First-principles data

crystal	space group	functional	remark	net magnetic moment μ [μB per atom]
RbAlP2O6Cl2	P-3m1	r2SCAN meta-GGA	-	0.0
TiNbC2	R-3m	r2SCAN meta-GGA	-	0.0
VRuSb	I4mm	r2SCAN+rVV10	-	0.0
spinel ZnGa2O4	Fd-3m	r2SCAN meta-GGA	-	0.0
ZrTa4C5	I4/m	r2SCAN meta-GGA	-	0.0
LiBa2YSi2	P-4m2	r2SCAN+rVV10	-	0.0
Ba2RhIrSb2	P-4m2	r2SCAN+rVV10	the magnetic order is undecided	0.1
Cs2GeCl6	Fm-3m	vdW-DF-cx	-	0.0